{"formula": "chalcopyrite silver aluminum telluride", "case": "Re_Ag defect, 1 in 8", "xc": "r2SCAN+rVV10", "remark": "doubtful", "calculated widest gap near the Fermi level [eV]": 0.433, "observed": "undoped AgAlTe2 (I-42d): band gap = 2.27 eV"}
{"formula": "orthorhombic LiH2SeI", "sg": "Pmma", "xc": "r²SCAN", "calculated widest gap near the Fermi level [eV]": 3.766, "calculated gap between filled and empty levels [eV]": 3.766}